First-principles data

crystal	symmetry	method	result
FeCo2Al4	I4/mmm	PBEsol+SOC	density of states within about 0.2 eV of the Fermi level 0.430 states/eV per atom; largest spin moment on one atom 0.188 μB; largest orbital moment on one atom, in size 0.006 μB
MnO	Cm	BLYP	magnetic moment 0.00 μB/atom